formula & symmetry & system & method & remark & isotropic component of the ¹⁷⁷Hf hyperfine tensor [MHz] & dipolar ¹⁷⁷Hf hyperfine coupling constant T (A∥ = a$_{iso}$ + 2T) [MHz] \\
\hline
monoclinic HfO2 & P21/c & Si on Hf's site next to a vacancy of O, charge +1, spin 1/2, on the O site with 3 Hf at a mean 2.08 Å, about C1 symmetry, nucleus: Hf with 7 O at 2.02 to 2.36 Å, 3.46 Å from the atom with the most spin & PBEsol on HSE06 geometries & hardly checked against measurements for such a metal; this charge is never the stable one; the orbital term is left out, and may be large; the isotropic part lacks core polarization & 14.2 & 0.32 \\